Task: estimate the EAM (force field) result for L12 PdAu3 (under uniaxial strain of +1.5% in the [001] direction).
Answer: strain-induced change in total energy 0.619 meV per atom and longitudinal stress in uniaxial tension (+) or compression (−) 0.817 GPa

Task: estimate the PBEsol result for KLaSn2O6 in P4/mmm (+3% biaxial strain in the (001) plane, other dimensions held).
Answer: strain-induced change in total energy 24.57 meV per atom and average of the two in-plane principal stresses (tension taken as positive) 9.364 GPa

Task: estimate the MACE-MPA-0 (machine-learned potential) result for InScO3 in P3m1 ((11-20)-plane biaxial strain: +2.4%).
Answer: strain-induced change in total energy 7.926 meV per atom and average of the two in-plane principal stresses (tension taken as positive) 4.237 GPa

Task: estimate the PET-MAD-S 1.6 (machine-learned potential) result for Pb2SnTiO6 in Fm-3m ((001)-plane biaxial strain: -2.25%).
Answer: strain-induced change in total energy 14.37 meV per atom and average of the two in-plane principal stresses (tension taken as positive) -8.307 GPa

Q: What does PET-MAD-S 1.6 (machine-learned potential) give for Cs3TiF7 in P4/mbm ((001)-plane biaxial strain: +2.4%)?
A: The strain-induced change in total energy is 2.333 meV per atom and the average of the two in-plane principal stresses (tension taken as positive) is 0.726 GPa.

Task: estimate the r2SCAN+rVV10 result for CdHgSTe in P3m1 ((0001)-plane biaxial strain: -2%).
Answer: strain-induced change in total energy 6.214 meV per atom and average of the two in-plane principal stresses (tension taken as positive) -1.599 GPa

Q: What does PBE give for HfZrGe2O8 in I-4 ((100)-plane biaxial strain: +2%)?
A: The strain-induced change in total energy is 8.968 meV per atom and the average of the two in-plane principal stresses (tension taken as positive) is 6.589 GPa.

Task: estimate the PBE result for InGaAlP3 in Imm2 ((001)-plane biaxial strain: -2%).
Answer: strain-induced change in total energy 6.709 meV per atom and average of the two in-plane principal stresses (tension taken as positive) -2.404 GPa

Q: What does r2SCAN give for 3C-SiC in F-43m (under uniaxial strain of +1% in the [001] direction)?
A: The strain-induced change in total energy is 1.114 meV per atom and the longitudinal stress in uniaxial tension (+) or compression (−) is 3.545 GPa.

Task: estimate the Tersoff (force field) result for R8 Ge in R-3 ((0001)-plane biaxial strain: +1.6%).
Answer: strain-induced change in total energy 2.205 meV per atom and average of the two in-plane principal stresses (tension taken as positive) 6.425 GPa

Q: What does LDA give for Hf2S2SeTe in P3m1 ((0001)-plane biaxial strain: +2.4%)?
A: The strain-induced change in total energy is 10.99 meV per atom and the average of the two in-plane principal stresses (tension taken as positive) is 3.041 GPa.

Q: What does PET-OMat-S (machine-learned potential) give for Cu8O2SeS in F-43m ((001)-plane biaxial strain: -3%)?
A: The strain-induced change in total energy is -0.944 meV per atom and the average of the two in-plane principal stresses (tension taken as positive) is -0.083 GPa.